α-In2Se3-type monolayer of GaInSSe2 with Se-Ga-S-In-Se stacking from the bottom, homogeneous switching, fixed lattice constants, start: fourfold cation beneath, sixfold above, s = all-atom path length, polar state with fourfold cation beneath / r2SCAN+rVV10 (remark: not checked against measurements) / electrostatic potential offset of the upper vacuum from the lower vacuum at path coordinate s = 4.24 Å: 1.23 V